Computed values

- Co5Ni4 (space group I4/mmm, no. 139), +1.5% shear, axes [001] and [110]: GGA-PBEsol mean nearest-neighbour (NN) spacing 2.424 angstrom, smallest first-neighbour distance of nickel 2.424 angstrom, maximum first-shell Ni–neighbour separation r_max 2.480 angstrom
- ilmenite-type CaSnO3, +0.75% shear, axes [1-100] and [11-20]: r²SCAN mean nearest-neighbour (NN) spacing 2.106 angstrom, smallest first-neighbour distance of oxygen 2.058 angstrom, maximum first-shell O–neighbour separation r_max 2.465 angstrom
- Rb2CrCl2Br2 (space group I4/mmm, no. 139), at the lattice parameters of Rb2MgCl2Br2: GGA-PBEsol mean nearest-neighbour (NN) spacing 2.777 angstrom, Cr-site bond length averaged over the 6 nearest neighbours 2.529 angstrom
- TiVO4 (space group Pmc2_1, no. 26), ε_biax = +1.5% in the (001) plane, all other strains zero: GGA-PBEsol mean nearest-neighbour (NN) spacing 1.832 angstrom, smallest first-neighbour distance of vanadium 1.763 angstrom, maximum first-shell V–neighbour separation r_max 1.963 angstrom
- Au4Ga3Bi3 (space group P3m1, no. 156), ε_biax = +1% in the (0001) plane, all other strains zero: r²SCAN mean nearest-neighbour (NN) spacing 2.744 angstrom, smallest first-neighbour distance of bismuth 2.870 angstrom, maximum first-shell Bi–neighbour separation r_max 3.057 angstrom
- BaCaNH (space group P63mc), +2.4% uniaxial strain along [0001], other dimensions held: HSE06 mean nearest-neighbour (NN) spacing 2.445 angstrom, smallest first-neighbour distance of barium 2.488 angstrom
- gamma-TeO2, uniaxial [001] strain of +2%, laterally clamped: HSE06 mean nearest-neighbour (NN) spacing 1.862 angstrom, smallest first-neighbour distance of oxygen 1.849 angstrom, maximum first-shell O–neighbour separation r_max 2.073 angstrom
- Co3NiGa2 (space group P-3m1), on the lattice of Rh3NiGa2: r²SCAN mean nearest-neighbour (NN) spacing 2.513 angstrom, Co-site bond length averaged over the 14 nearest neighbours 2.748 angstrom
- BaEuIrZn6 (space group P3m1), on the lattice of BaCaIrZn6: GGA-PBEsol mean nearest-neighbour (NN) spacing 2.707 angstrom, Eu-site bond length averaged over the 18 nearest neighbours 3.351 angstrom
- Cu2CrGeSe4 (space group I-42m, no. 121), at the lattice parameters of Cu2CrSiSe4: r²SCAN mean nearest-neighbour (NN) spacing 2.395 angstrom, Ge-site bond length averaged over the 4 nearest neighbours 2.377 angstrom
- anticotunnite Li2O, ε_biax = +3% in the (100) plane, all other strains zero: HSE06 mean nearest-neighbour (NN) spacing 1.938 angstrom, smallest first-neighbour distance of lithium 1.932 angstrom, maximum first-shell Li–neighbour separation r_max 2.043 angstrom